Computed values

r²SCAN gives La₂AlCr₂N₅ in Cmmm, #65 a net spin moment of 0.00 μ_B/atom. r2SCAN+rVV10 gives GeMoO₅ in Pnma, #62 a net spin moment of 0.00 μ_B/atom. r2SCAN+rVV10 gives Bi₂ZrO₅ in P4̄, #81 a net spin moment of 0.00 μ_B/atom. r2SCAN+U predicts that ferric oxyhydroxide in R3m, #160 has a net spin moment of 0.00 μ_B/atom. r²SCAN gives Nb12Mn3Fe in Fm-3 a net spin moment of 0.51 μ_B/atom. r2SCAN+rVV10 predicts that Au₂HfS₃ in C2/m, #12 has a net spin moment of 0.00 μ_B/atom. r²SCAN predicts that YMgGaO₄ in Pnma, #62 has a net spin moment of 0.00 μ_B/atom. r²SCAN gives Rh₂Si₃Bi in P3̄m1, #164 a net spin moment of 0.00 μ_B/atom.